Si(100)-(2×1) with 0.5 ML OH and 0.5 ML H (one of each on every dimer, OH all on one side of the row), band of the Si-O stretch of O bonded to Hf and Si (mixed with the Hf-O stretch of O bonded to Hf and Si; one mode per cell) at the reacting site after the step O-H* + Hf(NEtMe)4 → O-Hf(NEtMe)3* + HNEtMe, 1.2 nm² cell | PBEsol (remark: not checked against measurements; the product may have lower forms) | IR intensity per cell with the field normal to the surface: 190 km/mol
SrIrIn2 (space group Cmcm), r2SCAN structure, axes a < c < b | PBEsol | average carrier speed at the Fermi level: 5.73 ×10⁵ m/s
bare TiN(100), reaction Ru(chd)(CO)3 → Ru(chd)(CO)2* + CO* (Ru(chd)(CO)3 = tricarbonyl(1,3-cyclohexadiene)ruthenium), 1.16 nm² cell, gas at 10 Pa | transition-state theory on optB88-vdW//r²SCAN+rVV10 (remark: r2SCAN+rVV10 missed its lab check on sticking probabilities) | activation energy for reaction out of the adsorbed state from the Arrhenius equation at 250 °C: 0.58 eV | log10(k/s⁻¹) from the adsorbed state at 250 °C: 8.1 | log10 of the back-reaction rate constant in s⁻¹ at 250 °C: 6.4 | base-10 logarithm of the per-site forward rate in s⁻¹ at 250 °C, assuming no reverse reaction: 3.9
pristine GaAs(110), C atom (bonded to 3 H and C) of intact adsorbed acetic acid, coverage 0.74 per nm² | r²SCAN on r²SCAN+rVV10 geometries | ground-state Bader charge of C: 0.05 e | Q_Bader of C (final state, incl. core-hole charge): -1.14 e | change in adsorbate Bader electron population from the ground state to the core-hole state (overestimates electron transfer): 0.19
bare C54-TiSi2(001), C atom (bonded to 2 C and N; one of 2 alike) of intact adsorbed benzotriazole, coverage 0.64 per nm² | r²SCAN on r²SCAN+rVV10 geometries (remark: the thin slab distorts; the surface is metastable, as it has a lower form) | ground-state Bader charge of C: 0.43 e | Q_Bader of C (final state, incl. core-hole charge): -0.86 e | change in adsorbate Bader electron population from the ground state to the core-hole state (overestimates electron transfer): 0.70 | range of initial-state C 1s core-level shifts among like atoms (max − min): 0.09 eV
gaseous FeCp(SiH3)(CO), name: carbonyl(cyclopentadienyl)(silyl)iron | B2GP-PLYP-D3(BJ)//ωB97X-D3(BJ) (remark: not checked against measurements; spin-contaminated; an electronic state is unsure) | IP_vert: 8.26 eV
amorphous MoO3 with 4.1 OH per nm² (a model of molybdenum's native oxide), reaction O-H* + MoO2Br2 → O-MoO2Br* + HBr, 1.46 nm² cell | optB88-vdW//r²SCAN+rVV10 (remark: not checked against measurements; one patch of a glass that a learned potential made) | ΔE_rxn (separated reactants → separated products): -0.01 eV
amorphous Si3N4 with 4.3 NH2 and 4.3 NH per nm², reaction APTES → C9H22NO3Si* + H* (by N-H scission, opening one of the surface's Si-N bonds; APTES = (3-aminopropyl)triethoxysilane), 1.16 nm² cell, gas at 10 Pa | transition-state theory on rev-vdW-DF2//r²SCAN+rVV10 (remark: this method missed its lab check on sticking probabilities; crowded by its periodic images; its edge-sharing tetrahedra may be unusually reactive; one patch of a glass that a learned potential made; the slab has a lower form) | activation energy for reaction out of the adsorbed state from the Arrhenius equation at 250 °C: 1.18 eV | log10(k/s⁻¹) from the adsorbed state at 250 °C: 2.5 | log10 of the back-reaction rate constant in s⁻¹ at 250 °C: 3.2 | base-10 logarithm of the per-site forward rate in s⁻¹ at 250 °C, assuming no reverse reaction: -3.1
underdense amorphous InGaZnO4 of density 5.53 g/cm³, O atom (bonded to 3 In at 2.07 to 2.22 Å), defect-free, quenched sample 4 | r²SCAN with semicore states (remark: such values missed their lab check; a learned potential made the glass) | ¹⁷O quadrupolar coupling constant C_Q: 3.66 MHz
amorphous HfO2 with 6.7 OH per nm², reaction OH* + FC6H4NH2 → C6H5FN* + H2O, 1.19 nm² cell, gas at 10 Pa | transition-state theory on rev-vdW-DF2//r²SCAN+rVV10 (remark: this method missed its lab check on sticking probabilities; a lower path may exist; one patch of a glass that a learned potential made) | log10(net TOF / s⁻¹) at 150 °C, without competing reactions: -4.3 | log10(net TOF / s⁻¹) at 250 °C, without competing reactions: -2.9 | log10(net TOF / s⁻¹) at 350 °C, without competing reactions: -2.0 | log10(net TOF / s⁻¹) at 450 °C, without competing reactions: -1.3
reaction Ni(CH2CCH2)(Cp)* → Ni(Cp)* + CH2CCH2* on Ni-terminated δ-Ni2Si(100) (axes b < a < c) | RPBE//rev-vdW-DF2 (remark: this method puts whole depositions too far uphill) | reaction energy for separately adsorbed reactants and products: -0.29 eV
wurtzite Al0.67Sc0.33N with Ca on 4.17% of the cation sites and O on 4.17% of the anion sites, stress-free, one quasi-random Al30Sc16Ca2N46O2 cell | PBEsol (remark: the same calculation in r2SCAN+rVV10 missed its lab check) | kt²: 30.1 %
amorphous SiO2 surface carrying 4.1 × 10¹⁴ OH/cm², band of the wag of CH2 bonded to two C (one mode per cell) at the reacting site after the step O-H* + Si(nPr)(OMe)3 → O-Si(nPr)(OMe)2* + MeOH, 1.5 nm² cell | rev-vdW-DF2 (remark: such values missed their lab check in r2SCAN+rVV10; one small patch, and a learned potential made the glass; the product may have lower forms) | harmonic frequency: 1326 cm-1
gaseous TeI, name: tellurium monoiodide | ωB97M-V//ωB97X-D3(BJ) | Te 5p AO contribution to the ionized MO (vertical ionization): 82 % | I 5p AO contribution to the ionized MO (vertical ionization): 18 % | RMS radius of the orbital vacated by vertical ionization: 1.9 angstrom
CH3CH2CH3/Ru(10-11) adsorption system | detailed balance with unit sticking on rev-vdW-DF2 (remark: this method missed its lab check on binding energies) | log10 of the rate constant for desorption in s⁻¹ at 200 °C: 10.6 | log10 of the rate constant for desorption in s⁻¹ at 300 °C: 11.3 | log10 of the rate constant for desorption in s⁻¹ at 400 °C: 11.9
CCHCH2CCCHCHC/Ir(211) adsorption system | rev-vdW-DF2 (remark: this method missed its lab check) | formation energy w.r.t. CH4(g) + H2(g): 7.10 eV
transition state of the gas-phase ligand exchange Pt(CH3)2(cod) + Si2H6 → PtH(CH3)(cod) + CH3SiH2SiH3, singlet path, step 2 of 2; cod: 1,5-cyclooctadiene | ωB97X-D3(BJ) | d(Pt–C) for the bond broken by the reaction: 2.30 angstrom | MBO of the Pt–C bond that breaks in the reaction: 0.33 | d(Si–H) for the bond broken by the reaction: 3.53 angstrom | MBO of the Si–H bond that breaks in the reaction: 0.00 | Pt–H distance (bond formed in the reaction): 1.57 angstrom | Pt-H Mayer bond order (bond formed by the reaction): 0.86
amorphous SiO2 (OH/Si = 1/6, modeled as Si36O75H6), reaction Si-OH + HCl → Si-Cl + H2O of one molecule with one Si-OH bond, at one 1.62 Å bond picked as typical, with the attacked Si bonded to 4 O, and the leaving O to 1 H and 1 Si at an angle of 114° to the bond | transition-state theory on r²SCAN+rVV10 (remark: not checked against measurements; the glass is a bond-switching model; the highest of 2 saddles; no tunnelling or back reaction) | log10 of the pre-exponential factor in s⁻¹ at 25 °C, including the zero-point contribution: 10.8 | log₁₀ k (k in s⁻¹, from the reactant complex, 400 °C): 1.2 | common logarithm of the rate per bond in s⁻¹ at sorption equilibrium with 1 bar of gas at 400 °C: -2.7 | log10 of the pre-exponential factor in s⁻¹ at 400 °C, including the zero-point contribution: 11.7 | log₁₀ k (k in s⁻¹, from the reactant complex, 900 °C): 6.0 | common logarithm of the rate per bond in s⁻¹ at sorption equilibrium with 1 bar of gas at 900 °C: 0.7
gaseous SbEt⁻, doublet, anion of: ethylantimony | ωB97X-D3(BJ) | Hirshfeld charge q(Sb): -0.66 e | Hirshfeld (stockholder) charge of the coordinated ethyl group: -0.34 e | spin population (Hirshfeld) of the antimony atom: 0.93 | Hirshfeld spin on the Et ligand: 0.07
a-InGaZnO (In:Ga:Zn = 3:2:1), H atom (no metal; nearest O at 2.77 and 2.83 Å; H at 0.766 Å) at an O vacancy holding two H (charge +1; as H2; the missing O was bonded to 2 In, 1 Ga and 1 Zn; nearest metals Ga at 2.0 Å, Zn at 2.6 Å, In at 2.8 Å, In at 3.1 Å and In at 3.6 Å) | LAK on r²SCAN geometries (remark: a learned potential made the glass; it may ionize in a larger cell; this form is never the stable one in HSE06) | s-orbital spin population in the atom's PAW sphere: -0.007 electrons
non-crystalline Al2O3 with 7.2 F atoms per square nanometre, reaction Al* + 3 F* + 3 SiI4(g) → Al vacancy + AlI3(g) + 3 SiFI3(g) at a top Al atom (originally bonded to 2 O and 2 F), 1.11 nm² cell | r²SCAN+rVV10 (remark: this method missed its lab check on which materials etch; one patch of a glass that a learned potential made; the surface is metastable, as it has a lower form) | net reaction energy per atom removed: 2.56 eV
Ge(100)-(2×1) with H-Ge-Ge-H surface dimers, reaction Ge-H* + InMe3 → Ge-InMe2* + CH4 (ligand exchange on a hydrogen-ended surface), 1.28 nm² cell | transition-state theory on r²SCAN+rVV10 (remark: not checked against measurements) | log10 of the reaction rate per free site in s⁻¹ from the gas at 1 Torr and 100 °C: -4.2 | log10 of the reaction rate per free site in s⁻¹ from the gas at 1 Torr and 200 °C: -3.3 | log10 of the reaction rate per free site in s⁻¹ from the gas at 1 Torr and 300 °C: -2.7 | log10 of the reaction rate per free site in s⁻¹ from the gas at 1 Torr and 400 °C: -2.2 | log10[k(100 °C)/s⁻¹], starting from the adsorbed state: 1.4 | log10[k(200 °C)/s⁻¹], starting from the adsorbed state: 3.8
SiH2Cl2 + (CH3)2NNH2 → SiH2ClNHN(CH3)2 + HCl (gas-phase protonolysis) | transition-state theory with Eckart tunneling on ωB97M-V//ωB97X-D3(BJ) (remark: this method missed its lab check on rates) | log10 of the fraction of collisions leading to reaction at 100 °C (high-pressure limit): -10.5 | log10 of the fraction of collisions leading to reaction at 200 °C (high-pressure limit): -9.5 | log10 of the fraction of collisions leading to reaction at 300 °C (high-pressure limit): -8.9 | log10 of the fraction of collisions leading to reaction at 400 °C (high-pressure limit): -8.4
Ag_2 cluster supported on a WS2 monolayer, lowest form found, unreacted with the surface | rev-vdW-DF2 (remark: the same calculation in r2SCAN+rVV10 missed its lab check) | energy gain per atom on clustering of isolated adatoms (positive if clustering is favourable): 0.62 eV | binding energy of one atom to the rest of the adsorbed cluster, relative to an isolated adatom (positive if bound): 1.24 eV | energy per metal atom referenced to the bulk phase of the metal: 1.57 eV | cluster binding energy per atom with respect to atoms in vacuum (> 0 if bound): 1.20 eV